Calculated properties

| compound | space group | method | result |
|---|---|---|---|
| CuAu4Sn | Pmmm, No. 47 | r²SCAN | electrons per atom (filled shells, Cu 3d) 9.8; band centre from the Fermi level (filled shells, Cu 3d) -2.40 eV; electrons per atom (filled shells, Au 5d) 9.7; band centre from the Fermi level (filled shells, Au 5d) -4.45 eV; electrons per atom (filled shells, Sn 5s) 1.7; band centre from the Fermi level (filled shells, Sn 5s) -6.77 eV |
| Sr8NiZn2 | C2/m, No. 12 | r2SCAN+rVV10 | resistivity times mean free path along worst axis 44.8 ×10⁻¹⁶ Ω m²; spin polarisation of current -29 % |
| SrCdAs2O7 | P-1, No. 2 | r²SCAN | nearest neighbours (As–O) 1.66 Å; nearest neighbours (Cd–O) 2.25 Å; nearest neighbours (Sr–O) 2.52 Å |
| Fr3Mn2Br7 | I4/mmm, No. 139 | r2SCAN+SOC | magnetic anisotropy constant -0.0094 MJ/m³; magnetic anisotropy energy -0.012 meV per magnetic atom |